[r2SCAN ΔSCF on r2SCAN+rVV10 geometries] silicon (100) surface in the 2×1 reconstruction with one fluorine atom bonded to each dimer atom, Zr atom (bonded to 4 Cl, and to 2 F of the surface) of intact adsorbed ZrCl4, adsorbate coverage of 0.85 per nm² (remark: not checked against measurements; at best metastable, as a reacted form is lower; less sure for a transition metal in a compound): initial-state contribution to the Zr 3d5/2 core-level shift relative to Zr bonded to 4 Cl in gas-phase ZrCl4 = 0.44 eV
[r2SCAN+rVV10//rev-vdW-DF2] Ru(CH2CHCHCH2)(CO)3 adsorbed on CO-precovered Ru(0001) with 7.5 CO per nm², A = 1.59 nm² (remark: the same calculation in rev-vdW-DF2 missed its lab check on clean surfaces; a ligand is bound by another atom than usual; it binds differently on the clean surface): shift in adsorption energy vs. the clean surface (positive if weaker) = 1.15 eV
[r2SCAN on r2SCAN+rVV10 geometries] bare rutile TiO2(110), adsorbed product of the step AlMe3 → AlMe2* + Me*, coverage 0.87 per nm² (remark: the product may have lower forms): change in vacuum level on adsorption (after minus before) = -0.11 eV
[harmonic transition-state theory on rev-vdW-DF2] the reaction Al(N(CH3)2)2(Cp)* → Al(N(CH3)2)(Cp)* + N(CH3)2* on Al/Cu-terminated θ-CuAl2(101) (remark: this method missed its lab check on barriers): base-10 logarithm of the per-site reverse rate constant in s⁻¹ at 300 °C and unit coverages = 6.8, log10 of the reaction probability per gas-surface collision at 300 °C = 0.0
[r²SCAN] tetragonal STO in I4/mcm, No. 140, point defect Cr_Ti, in the q = +2 charge state (remark: such values missed their lab check, which had only other elements; metastable, as the same atoms form a lower defect): initial-state chemical shift of the strontium 3d binding energy for one atom 3.3 Å from the centre of the defect, referenced to the perfect lattice = 0.01 eV, initial-state Sr 3d core-level binding-energy shift relative to the perfect crystal, averaged over 5 atoms 3.4 Å from the defect center = 0.01 eV, initial-state Sr 3d core-level binding-energy shift relative to the perfect crystal, averaged over 2 atoms 3.5 Å from the defect center = -0.06 eV, initial-state Ti 2p core-level binding-energy shift relative to the perfect crystal, averaged over 2 atoms 3.9 Å from the defect center = -0.12 eV
[PBEsol on r2SCAN geometries] TaC in Fm-3m, Ga on C's site (remark: not checked against measurements): heat of solution of gallium (references: bulk Ga, diamond-phase carbon) = 4.34 eV
[r²SCAN] nickel monosilicide in Pnma, No. 62, freestanding 3 nm (010) film, slab of 18 atomic layers, ordered H adlayer (3.5 atoms/nm²) on the top surface: relaxed interlayer spacing d_1,2 (layers numbered from the top) = 1.529 angstrom, relaxed interlayer spacing d_2,3 (layers numbered from the top) = 1.658 angstrom, relaxed interlayer spacing d_3,4 (layers numbered from the top) = 1.669 angstrom
[G0W0@ωB97X-D3(BJ)//ωB97X-D3(BJ)] gaseous W(OMe)3, name: trimethoxotungsten (remark: not checked against measurements): electron binding energy of occupied level 1, numbered downward from the highest with degenerate levels taken together = 6.0 eV, electron binding energy of occupied level 2, numbered downward from the highest with degenerate levels taken together = 6.4 eV, electron binding energy of occupied level 3, numbered downward from the highest with degenerate levels taken together = 10.3 eV, electron binding energy of occupied level 4, numbered downward from the highest with degenerate levels taken together = 10.8 eV, electron binding energy of occupied level 5, numbered downward from the highest with degenerate levels taken together = 11.2 eV, electron binding energy of occupied level 6, numbered downward from the highest with degenerate levels taken together = 11.5 eV
[r²SCAN] amorphous InGaO_x (In/Ga = 1/2), Ga atom (bonded to 4 O; 3.19 Å from the defect) at an O vacancy holding two H (charge +2; as one H on metal and a hydroxyl; the missing O was bonded to 2 In and 1 Ga; nearest metals Ga at 1.9 Å, In at 2.7 Å, Ga at 3.0 Å, Ga at 3.2 Å and In at 3.4 Å) (remark: not checked against measurements; a learned potential made the glass; without the cell's charged background, about 0.2 eV higher per unit of positive charge; with the core hole its sign may differ): Ga 1s binding energy shift without final-state effects, relative to the Ga average in the defect-free film = 0.33 eV, defect-induced initial-state shift in the Ga 1s binding energy of the same atom = -0.02 eV
[HSE06] interstitial O near SiO2-covered polar faces of GaN, within GaN at 0.1 Å from interface 1, formed by its Ga face (0001) and SiO2, bonding changes from 2 Si at charge 0 to 2 Ga at charge -2 (remark: one site in one model; the defect moves or rebonds away from this site; this method missed its lab check): thermodynamic charge transition level ε(0/-1) referenced to the GaN valence band maximum = 2.06 eV, depth of the (0/-1) level below the GaN conduction band minimum = 1.15 eV, Fermi level above the amorphous SiO2 VBM at which charge states 0 and -1 have equal formation energy = 3.11 eV, separation between the amorphous SiO2 conduction-band edge and the 0/-1 trap level, E_C − E_t = 4.36 eV
[r2SCAN+rVV10//rev-vdW-DF2] SiH4(ads) → SiH3(ads) + H(ads) on Mo3Si(110) (Si termination, F precoverage 17.7 nm⁻²), A = 1.35 nm² (remark: the same calculation in rev-vdW-DF2 missed its lab check on clean surfaces' barriers; the surface itself rearranges; the layer rearranges into a higher form than its reference, and a lower one may exist; the barrier may be too high, as the path starts above the reactants' lowest state): reverse E_a relative to isolated adsorbed products = 0.59 eV
[r²SCAN] molybdenum in Im-3m, No. 229, substitutional-interstitial Cu-H pair (Cu on the Mo site), supercell with 108 lattice sites: d(Cu–H) in the lowest-energy structure found = 1.68 angstrom
[PBE0-D3(BJ)/SMD//B3LYP-D4] aqueous reaction SiF3-NHSiH3 + F⁻ (Si–N cleavage, SiN_x cluster model), 1 M etchant, 4 more waters treated explicitly, associative channel (remark: this method missed its lab check; ωB97M-V's Si-N barriers are far below those from measured etch rates): Gibbs energy of activation at 25 °C taken as the largest increase from the reactants or any preceding minimum = 40.5 kJ mol⁻¹, log10 of the reaction rate per bond in 1/s from the Eyring equation at 25 °C with 1 M etchant = 5.7
[DD-RSH-CAM] GaAl3P4 in P-43m, In on Ga's site, an ordered alloy: nearest-neighbor In-P distance (charge state 0) = 2.50 angstrom, off-center displacement of In (charge state 0) = 0.00 angstrom
[r2SCAN ΔSCF on r2SCAN+rVV10 geometries] bare hexagonal La2O3(0001), O atom (bonded to C, and to La of the surface; accepting an H bond from O) of intact adsorbed hexafluoroacetylacetone (enol), coverage 0.83 per nm² (remark: not checked against measurements): initial-state part of the O 1s shift (relative to O bonded to C in gaseous Hhfac) = -1.78 eV
[RPBE on r2SCAN geometries] WN in Pm-3m, Re on W's site, rich limits set by the pure elements or spontaneous vacancies, ignoring other compounds (remark: not checked against measurements): solution energy of Re under W-rich conditions, relative to bulk Re = 0.72 eV, solution energy of Re under N-rich conditions, relative to bulk Re = 0.25 eV
[r2SCAN on HSE06 geometries] monoclinic hafnia in P21/c, No. 14, Lu_Hf-C_O associate, charge +2, spin 1/2, on the O site with 3 Hf at a mean 2.08 Å, about C1 symmetry, nucleus: Lu with 6 O at 2.13 to 2.28 Å and 1 C at 2.65 Å, part of the defect, 2.65 Å from the atom with the most spin (remark: the isotropic part lacks core polarization): ¹⁷⁵Lu isotropic hyperfine coupling constant A_iso = -11.2 MHz, anisotropic ¹⁷⁵Lu hyperfine constant b (A∥ = a + 2b) = 1.53 MHz
[harmonic transition-state theory on RPBE//rev-vdW-DF2] reaction HfCpCl3* + H* → HfCpCl2* + HCl* on Si-terminated HfSi(210) (axes b < c < a) (remark: a reactant or product has no intact minimum): log10 of the forward rate constant in s⁻¹ at 200 °C, per site at unit coverages = -1.8, log10 of the forward rate constant in s⁻¹ at 300 °C, per site at unit coverages = 1.0, log10 of the forward rate constant in s⁻¹ at 400 °C, per site at unit coverages = 3.0
[rev-vdW-DF2] bare Ir(111), ordered monolayer of the thiol C11H22S (R-SH → RS* + ½ H2, R = undec-10-enyl), 5.24 molecules per nm², 1 per cell (remark: this kind of calculation missed its lab check; such tilts were far too large): θ_tilt of the chains (vs surface normal) = 12 °
[HSE06] 4H-silicon carbide, complex of a Si vacancy and Si-site vanadium, 4H polytype, charge -1, spin 1, on the hexagonal site of Si and the quasi-cubic site of Si, about Cs symmetry, nucleus: Si with 4 C at 1.84 to 1.90 Å, 1.84 Å from the atom with the most spin (remark: the isotropic part lacks core polarization): A_iso(²⁹Si) = 13.7 MHz, A_dip(²⁹Si) (A∥ = A_iso + 2A_dip) = 0.17 MHz
[r2SCAN with a full core hole] amorphous Ga-Zn oxide (Ga:Zn = 5:1), O atom (neighbours Ga at 1.88 Å (which has 5 O), Ga at 1.88 Å (4 O), Ga at 1.97 Å (5 O)), defect-free, quenched sample 1, 1 eV broadening, energy scale calibrated to ZnO's measured peak (remark: such values missed their lab check; a learned potential made the glass): oxygen K-edge XAS onset (0.25 Mb cross-section threshold) = 532.94 eV, O K-edge XAS intensity-weighted average energy (IWAE, 528–548 eV) = 538.71 eV, O K-edge NEXAFS peak position (1st of 3) = 534.6 eV, photon energy of O K-edge absorption peak 2 of 3 = 536.7 eV, energy of the 3rd of 3 absorption maxima at the oxygen K edge = 541.8 eV
[PBE0-D3(BJ) on r2SCAN+rVV10 geometries] amorphous MgSiO3, reaction Si-O + HCl → Si-Cl + H-O of one molecule with one Si-O bond, at one 1.55 Å bond picked for a low transition state, with the attacked Si bonded to 4 O, and the leaving O to 1 Si and 1 Mg at an angle of 151° to the bond (remark: a learned potential made the glass): calculated zone-center band gap of the bare supercell before adding the molecule = 6.18 eV
[r²SCAN] IrAl in Pm-3m, No. 221, He bound to the Ir vacancy (remark: not checked against measurements; the real crystal is probably full of vacancies, unlike this ideal one): log₁₀(N_vac/N_host) for a trapped He fraction of 0.5 at T = 100 °C = -58.1, log₁₀(N_vac/N_host) for a trapped He fraction of 0.5 at T = 400 °C = -32.0, log₁₀(N_vac/N_host) for a trapped He fraction of 0.5 at T = 800 °C = -19.9
[r²SCAN] amorphous multicomponent oxide with In, Ga and Zn cations in a mole ratio of 4:1:1, O atom (bonded to 3 In and 1 Ga; 3.95 Å from the defect) at interstitial H (charge -1; as a hydroxyl; nearest metals In at 2.6 Å, In at 2.6 Å, In at 2.7 Å, Ga at 3.1 Å and In at 3.1 Å) (remark: such values missed their lab check; a learned potential made the glass; metals trap two of the electrons, and in HSE06 such forms are almost never as stable as charge +1; includes a lasting rearrangement of the glass): ¹⁷O quadrupolar coupling constant C_Q = -3.07 MHz, electric field gradient asymmetry parameter = 0.51
[r2SCAN (VASP)] carbon in Fd-3m, No. 227, H interstitial at the (111) intrinsic stacking fault, charge state +1, relative to its most stable bulk site (remark: not checked against measurements; a relaxation didn't converge): site energy at 8.6 Å from the fault center with 2 C neighbors = 0.054 eV, site energy at 9.3 Å from the fault center with 2 C neighbors = 0.000 eV, site energy at 10.6 Å from the fault center with 2 C neighbors = 0.054 eV
[r2SCAN+rVV10 on r2SCAN geometries] clean Al(111) + 7.3 F/nm², recoil ejection of F from the surface, F knocked outward at 0° to the surface normal, no atom higher, 1 F-Al bond to the substrate, 0.83 nm² supercell at 0 K (remark: the same calculation in r2SCAN missed its lab check on differences between elements' cohesive energies): unrelaxed removal energy of neutral F (all atoms fixed) = 7.02 eV
[rev-vdW-DF2] Ni in place of one Ti atom 4.2 Å below the TiN(100) surface: signed vertical distance of Ni above the clean slab's top atoms = -4.57 angstrom, displacement Δr of Ni from its nominal lattice site = 0.48 angstrom, shortest Ni–N distance = 1.93 angstrom, shortest Ni–Ti distance = 2.61 angstrom, AIM atomic charge q_Ni = 0.59 e, maximum displacement of the host atoms = 0.14 angstrom
[HSE06+D3(BJ)//r2SCAN+rVV10] Al_n cluster (n = 4) on silylated α-cristobalite SiO2(101) (OSiMe3 coverage 2.4 nm⁻², OH coverage 2.4 nm⁻²), lowest-energy geometry found, no chemical reaction with the support (remark: the same calculation in r2SCAN+rVV10 missed its lab check; may include a change of the surface itself; an atom lies within the surface; rests on an intact structure that is metastable against reacting with the surface): binding energy per atom relative to free atoms (positive = bound) = 1.85 eV, fragmentation energy into adsorbed clusters of 2 and 2 atoms = 2.45 eV
[LAK ΔSCF on r2SCAN geometries] amorphous InZnO_x (In/Zn = 1/3), Zn atom (with a share of the trapped electrons; neighbours O at 1.93 and 2.05 Å; nearest metal Zn at 2.58 Å; 1.93 Å from the defect) at an O vacancy holding one H (charge -1; as H on metal; the missing O was bonded to 2 In and 2 Zn; nearest metals Zn at 1.9 Å, In at 1.9 Å, Zn at 2.1 Å, In at 2.4 Å and Zn at 2.7 Å) (remark: not checked against measurements; a learned potential made the glass; it may ionize in a larger cell; metals trap two of the electrons, and in HSE06 such forms are almost never as stable as charge +1; without the cell's charged background, about 0.2 eV higher per unit of positive charge): Zn 2p core-level binding energy shift relative to the Zn average in the defect-free film = 0.20 eV
[r2SCAN+rVV10//rev-vdW-DF2] reaction Rh(MeCp)(chd)* + O* → Rh(chd)* + cyclo[C(CH3)(O)CHCHCHCH]* on Rh(100), chd: 1,3-cyclohexadiene (remark: the same calculation in rev-vdW-DF2 missed its lab check; an adsorbed state has a lower form, perhaps behind a barrier; the path may rise further; only an estimate, as no saddle converged): barrier height from the separately adsorbed reactants = 0.45 eV
[r²SCAN] amorphous In-Ga-Zn oxide (In:Ga:Zn = 2:3:1), O atom (bonded to 2 In and 1 Ga at 1.83 to 2.18 Å), defect-free, quenched sample 5 (remark: such values missed their lab check; a learned potential made the glass): ¹⁷O quadrupolar coupling constant C_Q = 4.11 MHz, electric field gradient asymmetry parameter = 0.79
[HSE06] wurtzite GaN in P63mc, Al on Ga's site next to interstitial N, in its lowest form at each charge (remark: not checked against measurements): lowest of the three principal elastic dipole components, charge +1, Fermi level pinned to the VBM (positive = lattice dilation) = 9.9 eV, elastic dipole tensor, middle principal component, q = +1, E_F at VBM, positive if the defect expands the lattice = 11.4 eV, P_1 in the +1 charge state for E_F = E_v (elastic dipole principal values ordered P_1 ≥ P_2 ≥ P_3, positive for dilatation of the crystal) = 19.4 eV